Calculated properties

Calculations on At2Br in C2 with r²SCAN+D3(BJ) yield a formation energy of -0.45 eV/atom.